r²SCAN+rVV10 run on otherwise H-covered 3C-SiC(001)-2×1, reaction N2(g) → N2* (addition to dangling bonds; one N atom bonds to each site) at the two atoms of one dimer (bare Si and bare Si), 1.52 nm² cell finished: bond length d_N–Si in the reaction product (shorter of two new bonds) = 1.98 Å, length of the longer of the two newly formed N–Si bonds in the product = 2.00 Å